We ran DFT (r2SCAN) on tetragonal EuCuSF (P4/nmm, tetragonal) and found that its maximum spin magnetic moment on a single atom is 6.800 Bohr magnetons.
When monoclinic Cd2Mg4SOTe4 (C2, monoclinic) is calculated with DFT (PBEsol) (remark: doubtful), the average high-frequency dielectric constant is 6.643 and the n_avg (long-wavelength limit, mean over directions) is 2.577.
We ran DFT-LDA on trigonal ordered GaSe0.5S0.5 (P3m1, trigonal) and found that its V/N is 22 Å³ per atom.
When Sr2ZrTiO6 (Pm) is calculated with r²SCANh, the V/N is 17 Å³ per atom.